Calculated properties

| Compound | System | Functional | eΦ at an adsorbate coverage of 1.0 per nm² [eV] | Δq_Bader per adsorbate (mean, negative for electron gain) at 1.0 nm⁻² [e] | eΦ at an adsorbate coverage of 2.0 per nm² [eV] | Δq_Bader per adsorbate (mean, negative for electron gain) at 2.0 nm⁻² [e] | eΦ at an adsorbate coverage of 2.9 per nm² [eV] | Δq_Bader per adsorbate (mean, negative for electron gain) at 2.9 nm⁻² [e] |
|---|---|---|---|---|---|---|---|---|
| adlayer of IrCp on Al/Ir-terminated IrAl(110) | supercell area of 1.02 nm² | rev-vdW-DF2 | 4.33 | -0.78 | 3.75 | -0.52 | 3.71 | -0.66 |